Computed values

[DFT-PBEsol] YScN2 (space group No. 123), (110) surface plane, 7.0-Å-thick slab: VBM depth below vacuum = 3.17 eV
[DFT-PBE] AlTaO4 (space group I41md), (110) surface, 9.2 Å film: E_vac − E_CBM = 4.87 eV
[PET-MAD-S 1.6 (machine-learned potential)] Mg3Bi (space group No. 221), (111) surface plane, 15.8-Å-thick slab: surface energy per unit area = 0.48 J/m2
[MACE-MPA-0 (machine-learned potential)] Ru2Ir (space group Immm), (100) surface, 6.8 Å film: surface energy per unit area = 2.95 J/m2
[DFT-r2SCAN] PbBrCl, 2D sheet (remark: doubtful: it includes the strain energy of another functional's geometry): enthalpy of mixing from the two-dimensional end members PbBr2 and PbCl2 of the same structure type = 0.494 meV/atom
[PBE+D3] Bi2Te3 (space group No. 166) (remark: doubtful: it includes the strain energy of another functional's geometry): heat of formation = -0.24 eV per atom; vs lab value: formation enthalpy -77.4 kJ/mol (298 K)
[DFT-PBE] hexagonal diamond Sn (space group No. 194), (0001) surface plane, H-terminated 11.6 Å slab: z_max − z_min of the non-H nuclei in the slab = 8.532 Å, smallest separation between two non-hydrogen atoms = 2.855 Å
[DFT-PBEsol] ordered Hg0.25Zn0.75S (space group No. 8): heat of formation = -0.65 eV per atom